Computed values

The band of the rock of CH3 bonded to Si (mixed with the antisymmetric Si-C stretch of CH3 bonded to Si; the 3rd highest in wavenumber of 3 such; 2 modes per cell) at the reacting site after the step O-H* + SiMe3(NMe2) → O-SiMe3* + HNMe2 on hydroxylated (001)-oriented monoclinic HfO2 surface with 7.6 × 10¹⁴ bridging OH/cm² (1.1 nm² supercell) was studied in r²SCAN+rVV10 (remark: the product may have lower forms), where its share of the named motion in the band equals 76 %.
Within r²SCAN+rVV10, the band of the twist of NH2 bonded to Hf and Si (mixed with the rock of NH2 bonded to Hf and Si; 2 modes per cell) at the reacting site after the step N-H* + Hf(OMe)4 → N-Hf(OMe)3* + MeOH on (0001)-oriented β-Si3N4 with 6.0 NH2 and 6.0 NH surface species per nm² (1.5 nm² supercell) (remark: the product may have lower forms) is found to have a share of the named motion in the band of 67 %.